DFT results

* YCu4Zn2(100) slab in I4/mmm, 12.7 Å film: HSE06 (remark: doubtful: it includes the strain energy of another functional's geometry) surface energy σ 1.4 J m-2
* Sc3PdGa2 in P4/mmm, (101) surface, 6.3 Å film: HSE06 (remark: doubtful: it includes the strain energy of another functional's geometry) surface energy σ 1.6 J m-2